adsorbate-free Ti(0001), Cl atom (bonded to 3 Ti of the surface) of the adsorbed product of the step WCl5 → WCl4* + Cl*, coverage 0.84 per nm²
functional: r2SCAN ΔSCF on r2SCAN+rVV10 geometries
remark: its lab check passed, but had no case like this; the product may have lower forms
core-level Cl 2p3/2 binding energy (from the Fermi level, calibrated to one measured line): 199.68 eV

amorphous In-Ga-Zn oxide (In:Ga:Zn = 2:1:3), Zn atom (bonded to 4 O; 3.00 Å from the defect) at interstitial H (charge -1; as H on metal; nearest metals Zn at 1.6 Å, Zn at 1.7 Å, Zn at 2.8 Å, Zn at 2.8 Å and Ga at 3.0 Å)
functional: DFT-r2SCAN
remark: such values missed their lab check; a learned potential made the glass; usually not the lowest form at this charge
quadrupole coupling C_Q of ⁶⁷Zn: -18.3 MHz
field-gradient asymmetry η: 0.82

monoclinic HfO2 (P21/c), Ti on Hf's site next to interstitial H, charge 0, C1 symmetry, local vibrational mode: the 3rd highest of 3, a bend or wag of H across its bond to O
functional: DFT-r2SCAN
remark: may lie within the host's longitudinal optical band
isotope shift of the harmonic wavenumber (¹⁸O in place of ¹⁶O at an O 0.98 Å from the defect's H): -2.3 cm-1

HfSiO4 (I41/amd), Ni on Hf's site, in its lowest form at each charge
functional: DFT-HSE06
remark: the supercell may bias an open shell's anisotropy; not checked against measurements
change in formation energy at a hydrostatic volume change of -1.5% (charge -2, Fermi level at the valence band top): 50 meV
change in formation energy at a hydrostatic volume change of +1.5% (charge -2, Fermi level at the valence band top): -72 meV
change in formation energy at -2% biaxial strain in the (001) plane (charge -2, Fermi level at the valence band top): -122 meV
change in formation energy at +2% biaxial strain in the (001) plane (charge -2, Fermi level at the valence band top): -47 meV
change in formation energy at -1% strain under uniaxial stress along [100] in the most favourable orientation (charge -2, Fermi level at the valence band top): -22 meV
change in formation energy at +1% strain under uniaxial stress along [100] in the most favourable orientation (charge -2, Fermi level at the valence band top): -7 meV

surface-hydroxylated α-Al2O3(0001) with bridge-bonded OH at an areal density of 15.3 nm⁻², band of the antisymmetric Hf-O stretch of O bonded to two Al and Hf (mixed with the skeletal bend at Al bonded to six O; the higher in wavenumber of 2 such; one mode per cell) at the reacting site after the step O-H* + (O)2HfCl2* → (O)3HfCl* + HCl (earlier: HfCl4 binds at O-H and loses Cl as HCl, then the grafted group loses Cl as HCl to another O-H), 1.4 nm² cell
functional: r2SCAN+rVV10
remark: such values missed their lab check in r2SCAN+rVV10; the product may have lower forms; less sure, as it couples to atoms that were held
harmonic wavenumber: 794 cm-1
harmonic wavenumber with D in place of H: 791 cm-1

aluminum nitride (P6_3mc), cleavage along a (10-10) plane doped with Si at Al sites, wurtzite structure, 1.62 Si per nm² or 1 per 4 primitive cells of the plane, neutral cell, cut between atomic planes 1.79 Å apart, with Al and N outermost on both sides
functional: DFT-r2SCAN
remark: on a k-mesh that may miss the band edges
calculated band gap (at a rigid opening of 2.2 Å): 0.38 eV

breaking of the Ga-O bond in a cluster model of Ga2O3, GaF2(H2O)-OGa(OH)2(H2O), by HF with H3O⁺ participation in the aqueous phase, 3 further explicit waters, etchant at 1 mol/L, its parts already together, a path on which the metal first binds the new group
functional: B3LYP-D4/C-PCM
remark: this method missed its lab check; the metal has fewer neighbors than in many solids, so may react far more easily than its film; the metal may hold too few waters; ωB97M-V's barriers on metals are below measured ones; forms with a further bridge, which can be much lower, were left out
Gibbs energy rise at 25 °C (between the two points that set ωB97M-V's barrier): 41.6 kJ/mol

reaction SiH2I2* → SiH2I* + I* on Si-terminated CoSi2(111) precovered with 2.7 Me-amd per nm², 1.49 nm² cell, Me-amd: N,N'-dimethylacetamidinate
functional: r2SCAN+rVV10//rev-vdW-DF2
remark: not checked against measurements; the layer rearranges into a lower form than its reference; an adsorbed state may be short-lived; the layer has a lower arrangement that the search missed
reaction energy (each species adsorbed separately): -1.67 eV

4H-silicon carbide, substitutional vanadium impurity at the Si site neighboring a substitutional S impurity at the C site, 4H polytype, charge 0, spin 3/2, on the quasi-cubic site of C and the quasi-cubic site of Si, about Cs symmetry, nucleus: V with 4 C at 2.02 to 2.49 Å and 1 S at 2.30 Å, part of the defect and with the most spin
functional: r2SCAN on HSE06 geometries
net spin on the atom (in its Voronoi cell): 2.107 electrons

(100)-oriented β-ZrF4 surface, ligand transfer F* + SiCl4 → Cl* + SiFCl3, which hands Cl to a top Zr atom (originally bonded to 6 F; already with 2 Cl in place of as many F), 1.54 nm² cell
functional: r2SCAN+rVV10
Bader charge of the reacting F atom at the transition state: -0.87 e
Bader charge of the reacting Si atom at the transition state: 3.03 e
Bader charge of the reacting Cl atom at the transition state: -0.62 e

a single Fe adatom on bare NiAl(110)
functional: transition-state theory on RPBE with r2SCAN+rVV10's prefactor
remark: the same calculation in r2SCAN+rVV10 missed its lab check on barriers
rate per path of hopping in the easiest direction (25 °C): 660000 s⁻¹
rate per path of hopping in the easiest direction (100 °C): 1.5e+07 s⁻¹
rate per path of hopping in the easiest direction (250 °C): 5.2e+08 s⁻¹
rate per path of hopping in the easiest direction (400 °C): 3.7e+09 s⁻¹

MgSe8Zn7 (F-43m), substitutional Rh impurity at the Zn site (RhZn), an ordered alloy, on the 4b site with 4 Se neighbours at a mean 2.47 Å
functional: DFT-HSE06
remark: less sure for a partly filled d or f shell; the host's gap may be too narrow
transition level above valence band (+1/0): 0.29 eV
transition level below conduction band (+1/0): 2.21 eV
transition level above valence band (0/-1): 2.03 eV
transition level below conduction band (0/-1): 0.47 eV

oxygen interstitial close to the amorphous HfO2/amorphous InGaZn4O7 interface, 1.0 Å into the amorphous InGaZn4O7 from interface 2, bonded to 2 O at charge +2, bonded to 2 Hf + 1 Zn at charge -2
functional: DFT-HSE06
remark: one site in one model; its depth differs with its charge
net spin moment (charge state -2): 0.00 μB
length of the O atom's shortest bond, to Zn (charge state -2): 1.943 Å
intrinsic atomic orbital (IAO) charge of the O atom (charge state -2): -0.87 e

Ni-segregated Cu(001)/TiN(001) coincidence interface, one solute atom per 0.83 nm², matched at 13:9 surface cells, rotated by 33.7°, TiN strained by 1.5% and 1.5%
functional: RPBE
remark: the same calculation in r2SCAN missed its lab check; an idealized interface, with no sites tried inside the TiN
Rice-Wang change in the work of separation per solute atom (negative if embrittling) (solute on the TiN fracture surface): 1.57 eV

adsorbate-free Ir(111), N atom (bonded to 2 C and W, and to Ir of the surface; one of 2 alike) of intact adsorbed W(NtBu)2(NMe2)2, coverage 0.63 per nm²
functional: PBEsol ΔSCF on r2SCAN+rVV10 geometries
remark: not checked against measurements
core-level N 1s binding-energy shift (relative to N bonded to 2 C and W in gaseous W(NtBu)2(NMe2)2, after adding the adsorbate-free surface's work function): 0.69 eV

Cd in place of Al at the 180° domain wall on (11-20) in wurtzite AlN, the armchair inversion boundary, charge -1, one defect per 107 Å² of wall
functional: PBEsol on r2SCAN+rVV10 geometries
remark: not checked against measurements; uncorrected for its images' field, which can attract the wall
binding energy to the wall (positive if they attract): 0.024 eV
size of its energy difference between the two domains: 0.000 eV

amorphous In-Ga-Zn-O (In:Ga:Zn = 3:2:1), H atom (neighbours Ga at 1.67 Å (which has 4 O), Zn at 1.69 Å (3 O); nearest O at 2.32 and 2.42 Å) at interstitial H (charge -1; as H on metal; nearest metals Ga at 1.7 Å, Zn at 1.7 Å, Ga at 2.4 Å, In at 2.9 Å and In at 2.9 Å)
functional: LAK on r2SCAN geometries
remark: such values missed their lab check, which had only other elements; a learned potential made the glass; usually not the lowest form at this charge
quadrupole coupling C_Q of ²H: 0.055 MHz
field-gradient asymmetry η: 0.77

wurtzite gallium nitride, substitutional Nb impurity at the Ga site (NbGa), charge 0, spin 1, about C3v symmetry, nucleus: Ga with 4 N at 1.94 to 1.97 Å, 3.09 Å from the atom with the most spin, mean of 3 alike
functional: PBEsol on HSE06 geometries
remark: the isotropic part lacks core polarization
isotropic ⁶⁹Ga hyperfine coupling a: 68.1 MHz
axial ⁶⁹Ga hyperfine coupling b (A∥ = a + 2b): 1.33 MHz

reaction Hf(CH3O)(MeCp)2(CH3)* + H* → Hf(CH3O)(MeCp)2* + CH4* on Si-terminated HfSi(210) (axes b < c < a)
functional: harmonic transition-state theory on r2SCAN+rVV10//rev-vdW-DF2
remark: the same calculation in rev-vdW-DF2 missed its lab check on barriers
log10 of the forward rate constant in s⁻¹ (200 °C, per site at unit coverages): -5.5
log10 of the forward rate constant in s⁻¹ (300 °C, per site at unit coverages): -2.0
log10 of the forward rate constant in s⁻¹ (400 °C, per site at unit coverages): 0.4
log10 of the backward rate constant in s⁻¹ (300 °C, per site at unit coverages): -11.0

Si-N cleavage reaction in silicon nitride wet etching by aqueous H2PO4⁻ (model cluster Si(NH2)(OH)2-NH2), 3 further explicit waters, etchant at 1 mol/L, associative path
functional: ωB97M-V/C-PCM//B3LYP-D4
remark: this method missed its lab check
Gibbs energy of the product complex relative to the separated reactants (25 °C): -55.1 kJ/mol

α-cristobalite SiO2(101) with 4.9 single silanols per nm², then modified (added HCl: 2.5 per nm²), recoil ejection of H3O from the surface, kick along the outward normal to the group H3O as a whole, which has no covalent bonds to the surface and whose O lies 0.99 Å below the highest atom, 1.63 nm² cell at 0 K
functional: HSE06 on r2SCAN geometries
remark: not checked against measurements; it's an ion on the surface but leaves neutral, so this includes moving an electron
frozen-atom removal energy (to take neutral H3O far away with every atom frozen): 6.47 eV

gas-phase protolysis Rh(hfac)(CO)2 + (CH3)3CNH2 → Rh((CH3)3CNH)(CO)2 + Hhfac, Hhfac: hexafluoroacetylacetone (enol), hfac: hexafluoroacetylacetonate
functional: collision-limit rate theory on r2SCAN-D4//ωB97X-D3(BJ)
remark: the same calculation in ωB97M-V missed its lab check on rates; no saddle was found, and the real rate may be far lower
log10 of an upper bound on the rate constant in cm³ molecule⁻¹ s⁻¹ (100 °C, high-pressure limit): -28.0
log10 of an upper bound on the rate constant in cm³ molecule⁻¹ s⁻¹ (200 °C, high-pressure limit): -23.8
log10 of an upper bound on the rate constant in cm³ molecule⁻¹ s⁻¹ (300 °C, high-pressure limit): -21.1
log10 of an upper bound on the rate constant in cm³ molecule⁻¹ s⁻¹ (400 °C, high-pressure limit): -19.2

a P vacancy near the interface of Al2O3 on In-terminated InP(001), 7.9 Å into the InP from interface 2, the lower cation-terminated (001) face of InP against Al2O3, at a site bonded to 4 In
functional: DFT-HSE06
remark: one site in one model; this method missed its lab check
transition level above valence band of amorphous Al2O3 (+1/-1): 2.27 eV
transition level below conduction band of amorphous Al2O3 (+1/-1): 3.17 eV

Mn in place of one Cu atom 1.8 Å below the Cu(100) surface
functional: rev-vdW-DF2
height of Mn above the clean surface's top atoms: -1.70 Å
displacement of Mn from the lattice site: 0.05 Å
distance from Mn to the nearest Cu: 2.53 Å
Bader charge of Mn: 0.55 e
change in the slab's magnetic moment: 3.9 μB
largest displacement of a host atom: 0.06 Å

IrAl (CsCl prototype), Σ3 (112)[1-10] symmetric tilt grain boundary, Co on Al site, substituting on the most open Al site, one solute atom per 0.88 nm²
functional: DFT-r2SCAN
remark: not checked against measurements
segregation energy from a substitutional site in bulk IrAl (negative if bound): 0.39 eV

an As dangling bond (backed by two Ga and one As) with added NH2 near the interface of Al2O3 on As-terminated GaAs(001), 1.2 Å into the GaAs from interface 2, the lower As-terminated (001) face of GaAs against Al2O3
functional: DFT-HSE06
remark: one site in one model; the passivant also bonds to other atoms
net spin moment (charge state -1): 1 μB
largest Hirshfeld spin of one atom, on As (charge state -1): 0.32 μB

clean hexagonal La2O3(0001), etch step SOCl2(g) → Cl (on 2 La) + SOCl (on 1 La and 1 O), with the surface's La-O formed (SOCl2 breaking its S-Cl bond), 1.20 nm² cell
functional: HSE06-D3(BJ)//r2SCAN+rVV10
remark: the saddle covers only a later part of the step
calculated gap of the thin slab with its surface states (at the transition state): 2.35 eV

bond scission HCHO(a) → CH2(a) + O(a) on Mo(110) with an ethylbenzene adlayer of 1.7 molecules/nm², 1.75 nm² cell, PhEt: ethylbenzene
functional: harmonic transition-state theory on r2SCAN+rVV10//rev-vdW-DF2
remark: the same calculation in rev-vdW-DF2 missed its lab check on clean surfaces' barriers; the search may have missed a lower arrangement of the layer
log10 of the forward rate constant in s⁻¹ (200 °C): 8.6
log10 of the forward rate constant in s⁻¹ (300 °C): 9.4
log10 of the forward rate constant in s⁻¹ (400 °C): 10.0
log10 of the backward rate constant in s⁻¹ (300 °C, per site at unit coverages): -7.0

lone Fe ad-atom on Nb(110)
functional: RPBE
remark: the same calculation in r2SCAN+rVV10 missed its lab check on barriers; functionals disagree on its spin
hopping diffusion barrier in the easiest direction: 0.309 eV

Mo3Si (Pm-3n), dissolved Mn, rich limits set by the pure elements or spontaneous vacancies, ignoring other compounds
functional: PBEsol on r2SCAN geometries
remark: not checked against measurements
equilibrium activation energy of diffusion as an interstitial, from its most stable site (Mo-rich): 5.62 eV
equilibrium activation energy of diffusion as an interstitial, from its most stable site (Si-rich): 5.92 eV

bare m-ZrO2(-111) surface, reaction Zr(CF3COO)4* + 4 H* (on O) → Zr vacancy holding 4 H + Zr(CF3COO)4(g) at a top Zr atom (originally bonded to 6 O), 1.33 nm² cell
functional: RPBE//r2SCAN+rVV10
remark: not checked against measurements; a state may be metastable
desorption energy of the etch product: 1.24 eV

amorphous In-Ga-Zn-O (In:Ga:Zn = 2:1:1), O atom (of those within 4 Å) whose 1s level changes most at an O vacancy (charge +2)
functional: r2SCAN with a full core hole
remark: such values missed their lab check; a learned potential made the glass; some sites aren't minima in HSE06; some sites include a lasting rearrangement of the glass
shift of the onset of the O K-edge absorption (relative to the same atom without the defect, mean over the 3 sites where it's bonded to 2 In and 2 Zn): -0.27 eV
shift of the onset of the O K-edge absorption (relative to the same atom without the defect, mean over the 3 sites where it's bonded to 3 In and 1 Ga): -0.13 eV
shift of the onset of the O K-edge absorption (relative to the same atom without the defect, mean over the 6 sites where it's bonded to 1 In, 1 Ga and 1 Zn): -0.06 eV
shift of the centroid of the O K-edge absorption (relative to the same atom without the defect, mean over 34 sites): -0.08 eV
shift of the centroid of the O K-edge absorption (relative to the same atom without the defect, lowest of 34 sites): -0.51 eV
shift of the centroid of the O K-edge absorption (relative to the same atom without the defect, highest of 34 sites): 0.57 eV